First-principles data

orthorhombic PtSi(101) on rhombohedral Sb2Te3(0001); r2SCAN+rVV10; minimum interfacial distance: 2.68 Å; dipole potential step across the interface: 0.65 eV
R-3m PdCoO2(01-12) on F-43m NbRuSb(110); r2SCAN+rVV10; minimum interfacial distance: 1.98 Å; dipole potential step across the interface: 0.79 eV
orthorhombic RuB2(110) on cubic SiGe(110); r2SCAN+rVV10; minimum interfacial distance: 2.24 Å; dipole potential step across the interface: 0.76 eV
TaN(10-10) [P-6m2] on monoclinic Ag2ZnSiO4(010); r2SCAN+rVV10; minimum interfacial distance: 1.93 Å; dipole potential step across the interface: 0.69 eV
Pnma Ni2Si(001) on I-42m Cu2ZnSiTe4(001); r2SCAN+rVV10; minimum interfacial distance: 2.38 Å; dipole potential step across the interface: 0.39 eV
D0a TaNi3(100) on rhombohedral InGaZnO4(11-20); r2SCAN+rVV10; minimum interfacial distance: 1.94 Å; dipole potential step across the interface: 0.71 eV
AlB2-type ThNi2(10-10) on tetragonal SnO2(100); r2SCAN+rVV10; minimum interfacial distance: 1.82 Å; dipole potential step across the interface: -1.59 eV
I-43d Y2C3(110) on P21/c SrBiO3(010); r2SCAN+rVV10; minimum interfacial distance: 2.07 Å; dipole potential step across the interface: -0.75 eV